At the HSE06 level, InAl7As7P in Cm (at 4 GPa) shows a theoretical band gap of 1.9 eV.

At the PBE0 level, monogermane in C2/c (under 2 GPa) shows a theoretical minimum direct energy gap of 7.601 eV.